Computed values

Q: What does B2GP-PLYP-D3(BJ)//ωB97X-D3(BJ) give for the gas-phase dissociative electron attachment e⁻ + MgH(NMe2) → Mg(NMe2) + H⁻ (remark: not checked against measurements)?
A: The thermodynamic threshold (T = 0 K) is 2.34 eV.